Calculated properties

NF₃ on unpassivated, bare Cu(100) (non-dissociative adsorption, θ = 0.99 nm⁻²) was studied in r2SCAN+rVV10 (remark: at best metastable, as a reacted form is lower in r2SCAN+rVV10), where its E_def,surf equals 0.01 eV, its adsorbate strain energy (distortion/interaction analysis) equals 0.00 eV, its interaction energy of the strained adsorbate and surface in the distortion/interaction analysis equals -0.29 eV, its nonlocal dispersion contribution to the adsorption energy equals -0.19 eV, its zero-point energy change upon adsorption (ΔZPE) equals 0.01 eV and its largest harmonic wavenumber of the adsorbed species equals 976 1/cm.
Within r2SCAN-D4/SMD//B3LYP-D4 with 12 explicit outer waters, the aqueous equilibrium [Cd(C6H4O2)(H2O)3] + C6H4O2²⁻ ⇌ [Cd(C6H4O2)2(H2O)2]²⁻ + H2O (ligand, in any protonation state: catecholate) (remark: the same calculation in ωB97M-V/SMD missed its lab check; the method's mean absolute error on like measurements is 2.9 log units) is found to have a common logarithm of the equilibrium binding constant at 25 °C of 5.4.
The La_Zr-N_O complex in monoclinic zirconium(IV) oxide (most stable configuration of each charge state) was studied in r2SCAN (remark: the supercell may bias an open shell's anisotropy; not checked against measurements), where its rate of change of the formation energy with equibiaxial tensile strain in (001), charge +3, Fermi level at the top of the valence band equals -233 meV/% and its strain derivative of the defect formation energy under uniaxial tension along [100], charge state +3, Fermi level at the VBM equals -121 meV/%.
Within a mean-field microkinetic model on optB88-vdW//rev-vdW-DF2 (worse than guessing on published processes), thermal ALD of CuAl2 on Al/Cu-terminated θ-CuAl2(101) from Cu(P(CH3)3)(acac), then AlI3, then H2 (doses: 10 Pa for 2 s then 100 Pa for 10 s then 100 Pa for 10 s, with 5 s purges, acac: acetylacetonate) (remark: this model missed its lab check; growth from the precursor alone may be false; the precursor already loosens a ligand as it lands; the model has no sink for the precursor's carbon, so any that stays limits growth; saturation is unsure, as dense layers rebuild the surface; no growth of CuAl2, with solid C favoured; that may be false, as this functional puts deposition too far uphill) is found to have a net Al atom uptake per ALD cycle at 100 °C of 0.00 atoms/nm² and a net Cu atom uptake per ALD cycle at 100 °C of 0.00 atoms/nm².
Within r2SCAN+rVV10//rev-vdW-DF2, SiH₃Cl* → SiH₂Cl* + H* on Si-terminated C54-TiSi₂(111) with 15.4 F/nm² preadsorbed (supercell area of 1.36 nm²) (remark: the same calculation in rev-vdW-DF2 missed its lab check on clean surfaces' barriers; the layer has a lower arrangement that the search missed; the barrier may be too high, as the path starts above the reactants' lowest state; the surface itself rearranges; counts from the reactant's rearranged layer; the top may be too high, as its layer is in a higher form than the reactant's; may include a further rebuilding of the surface) is found to have a transition-state energy referenced to the vapour-phase reactant of 1.98 eV.
An H atom (neighbours Zn at 1.63 Å (which has 3 O), Zn at 1.70 Å (3 O); nearest O at 2.79 and 2.89 Å) at an O vacancy holding one H (charge 0; as H on metal; the missing O was bonded to 4 Zn; nearest metals Zn at 1.8 Å, Zn at 2.2 Å, Zn at 2.8 Å, Zn at 2.9 Å and In at 3.4 Å) in amorphous In-Ga-Zn-O (In:Ga:Zn = 1:3:6) was studied in LAK on r2SCAN geometries (remark: a learned potential made the glass; it may ionize in a larger cell; this form is never the stable one in HSE06), where its local s spin magnetization inside the PAW sphere equals 0.004 electrons.
sodium-doped ZrO₂ in the polar Pca2_1 phase, Na on 6.25% of cation sites with compensating V_O on 4.69% of O sites (fully relaxed Zr₃₀Na₂O₆₁ supercell, one special quasi-random structure) was studied in LDA, where its average low-frequency dielectric constant at constant strain equals 25.9, its static relative permittivity εr along the long axis a at constant strain equals 21.8, its strain-clamped static dielectric constant εbb equals 25.3 and its static dielectric constant along the polar c axis at fixed strain equals 30.4.
the aqueous cleavage of the Si-N bond of Si(SiH3)3-NHSiH3 (a cluster model of silicon-rich nitride) by water (model with 3 extra explicit waters, reacting associatively in pure water) was studied in ωB97M-V/C-PCM//B3LYP-D4 (remark: this method missed its lab check; the change with temperature is unreliable; ωB97M-V's Si-N barriers are far below those from measured etch rates), where its log10 of the per-bond transition state theory rate in s⁻¹ at 80 °C in pure H2O equals -5.1 and its log10 of the per-bond transition state theory rate in s⁻¹ at 160 °C in pure H2O equals -3.5.